First-principles data

Sm3AgSiS7 (P6_3), at a temperature of 600 K
functional: r2SCAN
lattice thermal conductivity κ_L: 1.2 W m-1 K-1
monoisotopic lattice thermal conductivity: 1.2 W m-1 K-1
lattice thermal conductivity κ_L for 100 nm grains: 1.0 W m-1 K-1
lattice heat diffusivity: 0.62 mm²/s
heat capacity at constant volume (C_v): 1.87 MJ/(m³ K)
heat-capacity-weighted relative anharmonic linewidth (% of phonon frequency): 4.7

ordered Cd0.2Zn0.8Se (R3m)
functional: r2SCAN
remark: signs depend on the cell's orientation
frequency-doubling coefficient d33: 33.7 pm/V
frequency-doubling coefficient d22: -20.1 pm/V
frequency-doubling coefficient d31: -13.5 pm/V